[r2SCAN+rVV10] bare TiN(100), inhibitor layer of butylsilane (bound by SiH3(nBu) → SiC4H11* + ½ H2), 1.78 nm² cell, 0.6 molecules per nm²: average length of the Si–Ti bonds anchoring the molecules to the surface = 2.85 Å, mean Bader charge summed over the atoms of a molecule's largest adsorbed fragment = -0.53 e, Δμ per cell vs. the uninhibited surface (positive for positive end outward) = -0.25 e Å